Calculated properties

crystal & symmetry & case & method & remark & result \\
\hline
In-Ga-Zn oxide (amorphous, 5:1:3 metal atomic ratio) & - & In atom (bonded to 5 O and 1 H; to 6 O without the defect; 2.03 Å from the defect) at an O vacancy holding one H (charge +1; as H on metal; the missing O was bonded to 2 In and 2 Zn; nearest metals Zn at 1.8 Å, In at 2.2 Å, In at 2.2 Å, Zn at 2.9 Å and Zn at 3.5 Å) & r2SCAN & such values missed their lab check, which had only other elements; a learned potential made the glass & quadrupole coupling constant C_Q of ¹¹⁵In 106 MHz; asymmetry parameter η of the electric field gradient tensor 0.72 \\
MoHCl$_{3}$ + SiH$_{4}$ → MoH$_{2}$Cl$_{2}$ + SiH$_{3}$Cl TS (ligand exchange, gas phase) & - & triplet channel & ωB97X-D3(BJ) & - & absolute frequency of the imaginary mode 244 cm⁻¹; length of the extra molybdenum-silicon bond connecting the two reaction partners 2.96 Å; Mayer bond order of the extra molybdenum–silicon bond connecting the two reactant fragments 0.28; Hirshfeld fragment charge (first reactant) 0.01 e; net spin population on the first reactant fragment 1.94 \\
reaction CoCp2* → Co(Cp)* + (Cp)* on Co/Si-terminated CoSi(100) & - & - & rev-vdW-DF2 & this method puts whole depositions too far uphill & ΔE$_{rxn}$ (species adsorbed separately) -1.90 eV \\
gaseous MoF5(NCO) & - & name: pentafluoro(isocyanato)molybdenum & G0W0@ωB97X-D3(BJ)//ωB97X-D3(BJ) & not checked against measurements & negative of the energy of occupied level 13 relative to vacuum, counted from the highest, degenerate levels grouped 30.0 eV; negative of the energy of occupied level 14 relative to vacuum, counted from the highest, degenerate levels grouped 35.5 eV; negative of the energy of occupied level 15 relative to vacuum, counted from the highest, degenerate levels grouped 36.5 eV; negative of the energy of occupied level 16 relative to vacuum, counted from the highest, degenerate levels grouped 37.3 eV \\
AlH(CH$_{3}$) on Al/Ir-terminated IrAl(110) with 7.8 preadsorbed CH$_{3}$ per nm² & - & slab cell with a surface area of 1.02 nm² & rev-vdW-DF2 & this method missed its lab check on clean surfaces; the surface itself rearranges; the layer rearranges into a higher form than its reference, and a lower one may exist; a bond is so stretched that an adsorbate may be little more than its pieces & adsorption energy relative to that on the clean surface (positive = destabilized) 1.93 eV \\
In-Ga-Zn oxide (amorphous, 1:1:4 metal atomic ratio) & - & Zn atom (neighbours O at 1.97, 2.01 and 2.01 Å; H at 1.65 Å; nearest metal Zn at 2.57 Å; 1.65 Å from the defect) at an O vacancy holding one H (charge +1; as H on metal; the missing O was bonded to 1 In and 2 Zn; nearest metals Zn at 1.7 Å, Zn at 1.7 Å, Zn at 2.8 Å, In at 3.0 Å and In at 3.3 Å) & LAK ΔSCF on r2SCAN geometries & not checked against measurements; a learned potential made the glass; includes a lasting rearrangement of the glass; without the cell's charged background, about 0.2 eV higher per unit of positive charge & Zn 2p core-level binding energy shift relative to the Zn average in the defect-free film 0.22 eV \\
InGaAs2 & - & recoiling As atom, CuAu-ordered zinc blende structure, bonded to 2 Ga and 2 In, 144-atom cell at 0 K, kicked about 3° off [1-11], 5° from pointing at a bonded neighbour, on a line that passes 0.2 Å from the Ga atom 2.5 Å ahead & r2SCAN molecular dynamics & not checked against measurements & displacement threshold energy E$_{d}$ for creating a stable defect of any kind 9.52 eV; displacement threshold T$_{d}$ for generating any Frenkel pair 9.52 eV \\
(V_O + 2H) defect near the interface of orthorhombic Hf$_{0.5}$Zr$_{0.5}$O$_{2}$(100) on an amorphous SiO$_{2}$ layer & - & in o-Hf$_{0.5}$Zr$_{0.5}$O$_{2}$, 5.9 Å away from interface 1 & r2SCAN & one site in one model; the passivant doesn't stay bonded at the defect; the same calculation in HSE06 missed its lab check & ε(+4/+2) − E$_{VBM}$ (orthorhombic Hf$_{0.5}$Zr$_{0.5}$O$_{2}$) 1.69 eV \\
C & Fd-3m & vacancy of C next to a vacancy of C, net spin 1 μB at charge -1 and 0 μB at charge -2 & HSE06 & the spin is unsure; may be a broken-symmetry spin state; such values missed their lab check & energy released on relaxing charge state -1 from the equilibrium geometry of charge state -2 to its own 0.08 eV; HR factor, q = -1, starting at the q = -2 geometry 1.1; effective phonon frequency ħΩ for charge state -1 in the -1/-2 configuration coordinate diagram 79 meV; energy released on relaxing charge state -2 from the equilibrium geometry of charge state -1 to its own 0.08 eV; HR factor, q = -2, starting at the q = -1 geometry 1.0; effective phonon frequency ħΩ for charge state -2 in the -1/-2 configuration coordinate diagram 77 meV \\
V_O + 2 F near the a-ZrO$_{2}$/a-Al$_{2}$O$_{3}$ interface & - & 0.1 Å deep in a-Al$_{2}$O$_{3}$, measured from interface 1 & r2SCAN & one site in one model; the defect moves or rebonds away from this site; a lower structure may be missing; a nearby site is lower; a lower state of another sort isn't counted; includes a wider rearrangement of the stack; its depth differs with its charge; not checked against measurements & energy required to remove 2 F as free atoms, with the charge staying at +2 4.63 eV \\
first transition state (TS1) in the aqueous reaction of F⁻ with Sn(OH)$_{3}$-OSn(OH)$_{3}$ (SnO$_{2}$ model cluster, Sn-O scission) & - & 4 further explicit waters, etchant at 1 mol/L, a path on which the metal first binds the new group; at this point: Sn-F forms & ωB97M-V/SMD//B3LYP-D4 & - & WBI(Sn–O_leaving) 0.39; intrinsic atomic orbital (IAO) charge on the Sn center 1.96 e; q$_{IAO}$(leaving O) -0.85 e; Sn-F Wiberg bond order (forming bond) 0.06 \\
gaseous Cr(tmeda)(BH4)2 & - & from the crystalline phase in C2/c with Z$_{prim}$ = 2 & r2SCAN on an unrelaxed geometry taken from a crystal & - & energy of the S = 1 state relative to the S = 2 state 100 kJ mol⁻¹; energy of the S = 0 state relative to the S = 2 state 272 kJ mol⁻¹ \\
Ge4SeS3 & P-1 & Ga on Ge's site, an ordered alloy, on the 2i site with 3 S neighbours at a mean 2.44 Å, with the pure elements as reservoirs & HSE06 & not checked against measurements & E$_{form}$ (E$_{F}$ at midgap) -0.25 eV; preferred defect charge q with the electron chemical potential at mid-gap -1 e; charge-state +1 formation energy (E$_{F}$ at the VB maximum) -0.33 eV; charge-state 0 formation energy (E$_{F}$ at the VB maximum) 0.01 eV; charge-state -1 formation energy (E$_{F}$ at the VB maximum) 0.57 eV \\
*RuO(CH$_{2}$CHCHCH$_{2}$) → *Ru(CH$_{2}$CHCHCH$_{2}$) + *O on Ru(10$\bar{1}$5) predosed with oxygen to 8.9 atoms nm⁻² & - & slab cell with a surface area of 1.35 nm² & rev-vdW-DF2 & this method puts whole depositions too far uphill; the layer rearranges into a higher form than its reference, and a lower one may exist; the search may have missed a lower arrangement of the layer & ΔE$_{rxn}$ (species adsorbed separately) -0.11 eV \\
additional O atom in a-Ni$_{50}$Ta$_{50}$ & - & average over simulation cells, zero-point energy not included & r2SCAN & not checked against measurements; the glass itself settled at a site, which makes this unsure; a most stable site has a host atom moved to another place, and a lower one may have been missed; a learned potential made the glass & incorporation energy per atom at the most stable site (triplet O$_{2}$ gas reference) -4.01 eV \\
outward diffusion of O at the stepped Rh(211) surface & - & 1.4 O atoms/nm², from its most stable site 2.15 to 4.3 Å deep to that up to 2.15 Å deep & r2SCAN+rVV10 on rescaled rev-vdW-DF2 geometries & not checked against measurements; the slab may have a lower magnetic state; not the effective barrier, as the route passes a lower minimum that would trap the atom & energy of the saddle point relative to the starting site, without zero-point energy 1.32 eV \\